First-principles data

InGaZnO$_4$ with an amorphous structure, O atom (neighbours Ga at 1.91 Å (which has 5 O), Zn at 2.01 Å (5 O), In at 2.08 Å (4 O); 2.61 Å from the defect) at an O vacancy (charge 0; the missing O was bonded to 2 In, 1 Ga and 1 Zn; nearest metals In at 1.8 Å, Zn at 1.9 Å, Ga at 2.2 Å, In at 2.7 Å and Zn at 3.2 Å) by r²SCAN with a full core hole (remark: such values missed their lab check; a learned potential made the glass) => change in oxygen K-edge X-ray absorption onset energy from that of the same atom without the defect -0.31 eV, shift in the center of gravity of the O K-edge absorption relative to the same atom without the defect -0.23 eV